{"formula": "Fe2Zn4GeSi", "sg": "P-3m1", "xc": "DFT (PBE)", "ΔEf [eV/atom]": 0.16}
{"formula": "CuTe", "case": "atomically thin sheet", "xc": "r2SCAN meta-GGA", "near-Fermi-level density of states (DOS, window half-width ≈ 0.2 eV) [states/eV per atom]": 0.338}
{"formula": "Fe4CoPt3", "sg": "I4/mmm", "case": "-1.2% biaxial strain in the (001) plane", "xc": "r2SCAN meta-GGA", "total magnetic moment per atom [Bohr magnetons per atom]": 1.87}
{"formula": "ordered Ge1.5Si1.5N4", "sg": "P-6, hexagonal", "xc": "SevenNet-0 (machine-learned potential)", "ΔEf [eV/atom]": -0.62}